Computed values

Calculations on the (11$\bar{2}$0) GePdTi surface (P$\bar{6}$m2) (8.5 Å film) with rMS-RPBEl yield an electron work function of 4.2 eV.
With HSE, we obtain for the (001) surface of NiCu3 (Pmmn) (17.2 Å film) an electron work function of 4.5 eV.
Calculations on the (1 1 0) Co$_7$Rh$_3$ surface (Amm2) (7.8 Å film) with r²SCAN yield an electron work function of 4.5 eV.
With HSE, we obtain for the (0 0 1) CrW surface (Imma) (12.8 Å film) an electron work function of 5.0 eV.
Calculations on the (0 0 1) Mo$_2$O$_6$W surface (P4$_2$/mnm) (4.0 Å film) with r2SCAN+rVV10 yield an electron work function of 3.4 eV.
With r2SCAN+D3(BJ), we obtain for the (0 0 1) MoV$_3$ surface (Cmcm) (8.6 Å film) an electron work function of 4.8 eV.
With BEEF-vdW, we obtain for the (10$\bar{1}$0) GeHfTi surface (P$\bar{6}$2m) (6.1 Å film) an electron work function of 4.1 eV.
Calculations on the (10-10) surface of Zr3PdAu2Zn3 (P-62m) (12.9 Å film) with HSE yield an electron work function of 4.1 eV.
Calculations on the (110) surface of V2MoPd (P4/mmm) (8.7 Å film) with HSE12s+SOC yield an electron work function of 4.4 eV.
With HSE, we obtain for the (0 0 1) MgPtSc surface (Pnma) (12.4 Å film) an electron work function of 3.4 eV.
Calculations on the (1 0 0) Au$_2$InNi surface (I4/mmm) (6.1 Å film) with HISS yield an electron work function of 4.8 eV.
Calculations on the (110) surface of HfFePtAl (F-43m) (6.6 Å film) with GGA-PBEsol (remark: doubtful) yield an electron work function of 4.4 eV.
With HSE, we obtain for a (001) film of CsBH4 (about 14 Å thick (on the ordered crystal's own axes), with Br for the outermost H) (remark: doubtful: this k-mesh is coarse for a metal) an electron work function of 2.4 eV.
With HISS, we obtain for the (311) surface of L12 MnNi3 (Pm-3m) (6.3 Å film) an electron work function of 3.9 eV.
Calculations on a neutral Rh-site vacancy in a sheet of Nb$_2$RhS$_6$ (45-atom cell) with mBEEF yield an electron work function of 6.4 eV.
With GGA-PBEsol, we obtain for the (10$\bar{1}$0) AlAs$_2$Zr$_6$ surface (P$\bar{6}$2m) (12.7 Å film) an electron work function of 3.6 eV.